Within r2SCAN+rVV10+SOC, Ga2 Si1 Sn1 Sr3 (space group Imm2) ([001]–[100] shear strain: +2.25%) is found to have a density of states within about 0.2 eV of the Fermi energy of 0.277 states/eV per atom, an E<sub>strain</sub> of 1.414 meV atom⁻¹ and a shearing stress of 0.701 GPa.